Calculated properties

Calculations on Al substituting for Zn (site 1 of 3) in RhPd4Zn5 (P4/mmm) (1 in 20) with hybrid DFT (HSE06) yield a density of states within about 0.4 eV of the Fermi energy of 0.213 states/eV per atom. Calculations on the CdS₂Zn (010) surface (Cm) (9.8 Å thick film) with BEEF-vdW yield an E_vac − E_VBM of 6.25 eV. Calculations on Ag₃Co₂Cu₄In (Amm2) with hybrid DFT (HSE06) (remark: doubtful: it includes the strain energy of another functional's geometry) yield an E_mix (ref. CoAg₂Cu₂ and CoIn₂Cu₂, both I4/mmm) of -43.79 meV atom⁻¹. With DFT (PBEsol), we obtain for a substitutional Nb impurity at the Cu site (Nb_Cu) in 3R-CuO₂Y (25% Nb substitution) (remark: doubtful: the cells may differ in a second way, such as a distortion that only some of them made, so their differences needn't come from the stated change) a largest local magnetic moment (spin contribution) of 0.785 Bohr magnetons. With DFT (PBEsol), we obtain for MgPb₃S₂Se₂ (R3m) a bulk modulus B of 59 GPa. With DFT (r2SCAN), we obtain for Bi substituting for Ti (site 1 of 4) in HfTi4NbN6 (P3m1) (1 in 16) (remark: doubtful: the cells may differ in a second way, such as a distortion that only some of them made, so their differences needn't come from the stated change) a density of states within about 0.4 eV of the Fermi energy of 0.400 states/eV per atom. With DFT (r2SCAN), we obtain for a substitutional Sn impurity at the Si site (Sn_Si) in GeSiZr₃ (C2/m) (1 out of 6) a density of states within about 0.4 eV of the Fermi energy of 0.685 states/eV per atom. With HSE12s+SOC, we obtain for the CoInNiSb (001) surface (P2₁) (15.3 Å thick film) a density of states within about 0.2 eV of the Fermi energy of 0.317 states/eV per atom. With DFT-LDA, we obtain for AsO₈Sc₂V (I4̄m2) (remark: doubtful: it includes the strain energy of another functional's geometry) a heat of formation of -2.92 eV per atom. With DFT (r2SCAN), we obtain for a substitutional Sn impurity at the Bi site (Sn_Bi) in Bi₂CsKPb₂ (Cm) (1 out of 12) a density of states within about 0.4 eV of the Fermi energy of 0.164 states/eV per atom. With SevenNet-l3i5 (machine-learned potential), we obtain for the (110) surface of ScPd2Ga (Fm-3m) (11.1 Å film) a surface energy γ of 0.92 J m⁻². With rev-vdW-DF2, we obtain for CuRu₆Ta₅ (Immm) a density of states within about 0.4 eV of the Fermi energy of 0.750 states/eV per atom.